Computed values

1. AgAuAl [Cmcm]: r2SCAN meta-GGA states at Fermi level with spin-orbit coupling 0.23 per eV per atom
2. Hf2Co3Si5 [Cmc21, orthorhombic]: r2SCAN meta-GGA states at Fermi level with spin-orbit coupling 0.27 per eV per atom, cohesive energy with spin-orbit coupling 5.53 eV/atom
3. Mg2CoAuN [P4/mmm, tetragonal]: r2SCAN meta-GGA states at Fermi level with spin-orbit coupling 0.26 per eV per atom
4. Ca2Ir2GaSn3 [Cm, monoclinic]: r2SCAN meta-GGA states at Fermi level with spin-orbit coupling 0.40 per eV per atom